Crystal	Space group	Case	Method	Remark	Result	lab value
W₄Rh intermetallic	I4/m, tetragonal	-	MS0	-	formation enthalpy 0.15 eV per atom	-
platinum copper germanide (Pt₂CuGe)	Cmmm, orthorhombic	-	DFT-PBEsol	-	Poisson's ratio (Hill) 0.412; polycrystalline longitudinal elastic wave velocity v_l 4.080 km s⁻¹; transverse elastic wave velocity in the polycrystal 1.578 km s⁻¹; elastic Debye temperature θ_D 220.4 K	-
K₂N₃I	P4/mbm, tetragonal	-	DFT-PBEsol	doubtful	directional harmonic mean hole mass ⟨1/m_h*⟩⁻¹ 1.040 m0	-
InB₃As₄	P4̄m2, tetragonal	-	HISS	-	calculated E_g (direct) 0.955 eV	-
beryllium cadmium mercury telluride (BeCd₂Hg₃Te₆)	P3m1, trigonal	-	DFT-HSE06	-	calculated band gap E_g 0.72 eV	-
Ga₄Sn intermetallic	C2/m, monoclinic	-	DFT-r2SCAN	-	bulk modulus B 52 GPa	-
calcium cadmium oxide (Ca₃CdO₄)	Pmmm, orthorhombic	(001) biaxial strain, ε_∥ = -1.5%, ε_⊥ = 0	DFT-r2SCAN	without LO-TO splitting	highest-frequency Γ mode without LO–TO splitting 478 cm⁻¹	-
Ga5Al3Sb2As6	Amm2	-	PET-OMAD-S (machine-learned potential)	-	Hill-averaged shear modulus G_H 34.84 GPa; E_VRH 87.68 GPa; highest zone-center phonon frequency of the computed cell 355.8 cm⁻¹; E_mix (ref. Ga₅Al₃Sb₈ and Ga₅Al₃As₈, both Amm2) 10.57 meV atom⁻¹; Poisson's ratio (Hill) 0.258; estimated Vickers hardness (empirical correlation) 5.260 GPa	-
bismuth indium sulfide (BiInS₃)	P2₁/m, monoclinic	ε_biax = +0.8% in the (010) plane	DFT-PBEsol	-	ε(0) 34.6	-
Al7P5Sb2	R3m	-	DFT-PBEsol	-	formation enthalpy -0.38 eV per atom	-
InGa3As4	I-42m	-	DD-PBE0	-	calculated E_g (direct) 0.538 eV	In0.25Ga0.75As (alloy, F-43m): band gap 1.18 eV (film, strained on GaAs, optical measurement)
AuCu₂Zn intermetallic	I4/mmm, tetragonal	-	DFT-PBEsol	-	C13 140.9 GPa; C33 181.7 GPa; C44 57.89 GPa; ħω_p (directional average) 8.705 eV; ab-plane unscreened plasma frequency 8.597 eV; intraband plasma frequency ω_p (E ∥ c) 8.917 eV	-